DFT results

| Compound | Symmetry | System | Method | Isotropic ¹⁴N hyperfine coupling a [MHz] | Axial ¹⁴N hyperfine coupling b (A∥ = a + 2b) [MHz] | Quadrupole coupling eQVzz/h of ¹⁴N [MHz] | Net spin on the atom (in its Voronoi cell) [electrons] |
|---|---|---|---|---|---|---|---|
| β-Si3N4 | P63/m, no. 176 | complex of magnesium on the silicon site and hydrogen at an interstitial site, charge 0, spin 1/2, about Cs symmetry, nucleus: N with 3 Si at 1.74 to 1.77 Å, 2.83 Å from the atom with the most spin, mean of 2 alike | PBEsol on HSE06 geometries | 4.21 | 5.26 | -1.30 | 0.100 |